DFT results

r2SCAN+rVV10 predicts that a Co atom (bonded to 5 C and Co) of intact adsorbed dicobalt hexacarbonyl tert-butylacetylene on bare α-Al2O3(0001) (coverage 0.73 per nm²) (remark: a bond of the surface opens) has a length of the shortest cobalt–carbon bond of 1.72 Å, a max. Co-C bond distance of 2.05 Å, a bond distance R(Co–Co) of 2.48 Å and a vertical offset Δz from the highest non-H atom of the pre-adsorption surface of 3.3 Å.